First-principles data

Crystal & Symmetry & Functional & Result \\
\hline
NbTi₃Si₈ & C222, no. 21 & DFT-LDA & electronic density of states near the Fermi level (within about 0.4 eV) 0.277 states/eV per atom \\
NaCl-type rubidium hydride & - & DFT (PBEsol) & orientationally averaged electronic relative permittivity εr,∞ 2.957; long-wavelength refractive index n∞ averaged over polarisation directions 1.720; birefringence (ne − no) 0.000 \\